Calculations on a Sc_Ta center in 2H-TaSe2 (space group No. 194) (on 1 of 8 sublattice sites) with mBEEF (remark: doubtful: the cells may differ in a second way, such as a distortion that only some of them made, so their differences needn't come from the stated change) yield a mean density of states in a window of roughly ±0.4 eV centred on EF of 0.452 states/eV per atom.